{"formula": "Cu2HgSnTe2S2", "sg": "C2", "xc": "r2SCAN+SOC", "remark": "The undoped crystal's own electrons and holes change the coefficient by 10 μV/K or more up to 10¹⁹ per cm³ at 300 K, up to 10²⁰ at 600 K and up to 10²⁰ at 900 K, and the second set's often at heavier doping and lower temperature too. Those values, of which some even have their sign reversed, hang on the gap, and on giving electrons and holes the same relaxation time. r2SCAN usually makes a gap too narrow. HSE06 gives these bands a gap of 0.51 eV", "S_undoped(300 K) with DOS scattering [uV/K]": -87, "S_undoped(600 K) with DOS scattering [uV/K]": -48, "S_undoped(900 K) with DOS scattering [uV/K]": -45}
{"formula": "MgGaSb", "sg": "Pnma", "xc": "r2SCAN meta-GGA", "maximum phonon wavenumber [1/cm]": 230, "mean phonon frequency [1/cm]": 118, "ΘD from the first moment of the phonon DOS [K]": 226, "width of the largest phonon bandgap [1/cm]": 33, "E_ZPE [meV atom⁻¹]": 21.9, "gravimetric heat capacity at constant volume (298 K) [kJ/(kg K)]": 0.335}
{"formula": "ScMgPdGa", "sg": "F-43m", "case": "Pd 3d5/2 photoelectron line", "xc": "HSE06 hybrid DFT", "core-level binding energy referenced to the Fermi level [eV]": 334.19}
{"formula": "face-centered cubic Ag", "xc": "r2SCAN meta-GGA", "temperature coefficient of resistivity at 300 K [% per K]": 0.35, "ρ(77 K) [uOhm cm]": 0.34, "8 nm wire resistivity at 300 K along the best of three axes [uOhm cm]": 13, "current-weighted carrier mean free path ℓ (300 K) [nm]": 49, "transport relaxation time τtr (Drude model, 300 K) [fs]": 32, "carrier thermal conductivity at 300 K according to the Wiedemann–Franz law [W/(m·K)]": 410}
{"formula": "La4N2S3", "sg": "C2/c", "case": "temperature: 600 K", "xc": "r2SCAN meta-GGA", "median mean free path of heat carriers [nm]": 12, "median group velocity vg of the heat carriers [km s⁻¹]": 2.6, "κ-weighted median phonon relaxation time [ps]": 3.9}
{"formula": "Pt5InAs", "sg": "P4/mmm", "case": "hole-type charge carriers", "xc": "HSE06+SOC", "thermopower at 900 K for a doping level of 1e+18 cm⁻³ [uV/K]": -5, "thermopower at 900 K for a doping level of 1e+19 cm⁻³ [uV/K]": -5, "thermopower at 900 K for a doping level of 1e+20 cm⁻³ [uV/K]": -4, "thermopower at 900 K for a doping level of 1e+21 cm⁻³ [uV/K]": 6}
{"formula": "Cu2ScGaO4", "sg": "P-3m1", "case": "temperature: 300 K", "xc": "r2SCAN meta-GGA", "frequency at 50% cumulative lattice thermal conductivity [1/cm]": 82, "frequency at 90% cumulative lattice thermal conductivity [1/cm]": 250}
{"formula": "Ag2SnF6", "sg": "P42/mnm", "xc": "r2SCAN meta-GGA", "K0 [GPa]": 49}
{"formula": "PtGeO4", "sg": "C2/m", "case": "electrons in the conduction band", "xc": "HSE06+SOC", "peak relaxation-time-normalized power factor at 300 K [×10¹⁰ W/(m K² s)]": 5.6, "peak relaxation-time-normalized power factor at 600 K [×10¹⁰ W/(m K² s)]": 25, "peak relaxation-time-normalized power factor at 900 K [×10¹⁰ W/(m K² s)]": 48}
{"formula": "Lu3CuO6", "sg": "P-1", "case": "temperature: 600 K", "xc": "r2SCAN meta-GGA", "lattice thermal conductivity [W/(m·K)]": 3.8, "isotopically pure lattice thermal conductivity [W/(m·K)]": 3.8, "κL at 100 nm grain size [W/(m·K)]": 2.6, "lattice component of thermal diffusivity [mm²/s]": 1.2, "CV [MJ/(m³ K)]": 3.19, "anharmonic phonon linewidth as a percentage of phonon frequency (weighted by heat capacity)": 5.7}
{"formula": "Ca2MgS3", "sg": "P-3m1", "xc": "r2SCAN meta-GGA", "vibrational free energy at 50 K [meV atom⁻¹]": 39, "vibrational free energy at 100 K [meV atom⁻¹]": 37, "vibrational free energy at 200 K [meV atom⁻¹]": 23, "vibrational free energy at 298 K [meV atom⁻¹]": 0.0, "vibrational free energy at 600 K [meV atom⁻¹]": -114, "vibrational free energy at 1000 K [meV atom⁻¹]": -324}
{"formula": "LuTa7O19", "sg": "P-6c2", "xc": "r2SCAN meta-GGA", "rms atomic displacement of lutetium per Cartesian direction at 0 K [Å]": 0.036, "rms atomic displacement of tantalum per Cartesian direction at 0 K [Å]": 0.027, "rms atomic displacement of oxygen per Cartesian direction at 0 K [Å]": 0.056}
{"formula": "NaGaSi2O6", "sg": "C2/c", "case": "at 300 K", "xc": "r2SCAN meta-GGA", "lattice thermal conductivity [W/(m·K)]": 6.9, "isotopically pure lattice thermal conductivity [W/(m·K)]": 6.9, "κL at 100 nm grain size [W/(m·K)]": 4.9, "lattice component of thermal diffusivity [mm²/s]": 2.6, "CV [MJ/(m³ K)]": 2.64, "anharmonic phonon linewidth as a percentage of phonon frequency (weighted by heat capacity)": 1.7}
{"formula": "HgCd4Se5", "sg": "R3m", "case": "at 300 K", "xc": "r2SCAN+rVV10", "median mean free path of heat carriers [nm]": 15, "median group velocity vg of the heat carriers [km s⁻¹]": 1.5, "κ-weighted median phonon relaxation time [ps]": 9.1}
{"formula": "WO(P2O7)", "sg": "Pnma", "case": "electrons in the conduction band", "xc": "HSE06+SOC", "thermopower at 600 K for a doping level of 1e+18 cm⁻³ [uV/K]": -757, "thermopower at 600 K for a doping level of 1e+19 cm⁻³ [uV/K]": -558, "thermopower at 600 K for a doping level of 1e+20 cm⁻³ [uV/K]": -360, "thermopower at 600 K for a doping level of 1e+21 cm⁻³ [uV/K]": -156}
{"formula": "Ba2IrO3", "sg": "Immm", "xc": "r2SCAN meta-GGA", "ρa(300 K) [uOhm cm]": 4.1, "ρ (I ∥ b) at 300 K [uOhm cm]": 160, "resistivity parallel to c at 300 K [uOhm cm]": 2900}
{"formula": "K3AlO3", "sg": "C2/m", "case": "hole-type charge carriers", "xc": "HSE06+SOC", "remark": "The holes are so heavy that they may hop rather than move in bands, which the calculation assumes", "peak relaxation-time-normalized power factor at 300 K [×10¹⁰ W/(m K² s)]": 5.7, "peak relaxation-time-normalized power factor at 600 K [×10¹⁰ W/(m K² s)]": 5.6, "peak relaxation-time-normalized power factor at 900 K [×10¹⁰ W/(m K² s)]": 4.9}
{"formula": "Ta2Sb2S7", "sg": "Imm2", "case": "temperature: 300 K", "xc": "r2SCAN+rVV10", "3rd-order/2nd-order force ratio in percent for thermal displacements with classical statistics": 15, "four-phonon scattering as a percentage of all scattering of heat-carrying phonons": 9, "coherence contribution to lattice thermal conductivity in percent": 3}
{"formula": "In2Te5", "sg": "I4/m", "case": "electrons in the conduction band", "xc": "r2SCAN+SOC", "remark": "The undoped crystal's own electrons and holes change the coefficient by 10 μV/K or more up to 10¹⁸ per cm³ at 900 K, and the second set's often at heavier doping and lower temperature too. Those values hang on the gap, and on giving electrons and holes the same relaxation time. r2SCAN usually makes a gap too narrow. HSE06 gives these bands a gap of 1.45 eV", "largest ratio of power factor to scattering time at 300 K with a thermopower of at least 100 μV/K in magnitude [×10¹⁰ W/(m K² s)]": 17}
{"formula": "CuNi3O4", "sg": "Cmmm", "case": "temperature: 300 K", "xc": "r2SCAN+U", "phononic part of the thermal conductivity for heat flow along the crystallographic a axis [W/(m·K)]": 18, "LTC along the b-axis [W/(m·K)]": 11, "c-axis lattice thermal conductivity [W/(m·K)]": 21}
{"formula": "Fe3(BO3)F3", "sg": "P63/m", "xc": "r2SCAN+U", "rms atomic displacement of iron per Cartesian direction at 0 K [Å]": 0.043, "rms atomic displacement of boron per Cartesian direction at 0 K [Å]": 0.052, "rms atomic displacement of oxygen per Cartesian direction at 0 K [Å]": 0.056, "rms atomic displacement of fluorine per Cartesian direction at 0 K [Å]": 0.063}
{"formula": "Mg4TiN4", "sg": "P-1", "xc": "r2SCAN meta-GGA", "RMS atomic displacement (Mg, a axis, 298 K) [Å]": 0.073, "root mean square displacement (RMSD) of Mg along the crystallographic b axis at 298 K [Å]": 0.074, "rms displacement of Mg along c at 298 K [Å]": 0.072, "RMS atomic displacement (Ti, a axis, 298 K) [Å]": 0.055, "root mean square displacement (RMSD) of Ti along the crystallographic b axis at 298 K [Å]": 0.055, "rms displacement of Ti along c at 298 K [Å]": 0.056}
{"formula": "CaAl2As2O7", "sg": "R32", "case": "electrons", "xc": "r2SCAN+SOC", "thermopower at 600 K for a doping level of 1e+18 cm⁻³ [uV/K]": -706, "thermopower at 600 K for a doping level of 1e+19 cm⁻³ [uV/K]": -507, "thermopower at 600 K for a doping level of 1e+20 cm⁻³ [uV/K]": -309, "thermopower at 600 K for a doping level of 1e+21 cm⁻³ [uV/K]": -114}
{"formula": "Ba3Cu3Sc4O12", "sg": "I4/mcm", "xc": "r2SCAN meta-GGA", "formation enthalpy [eV/atom]": -2.79}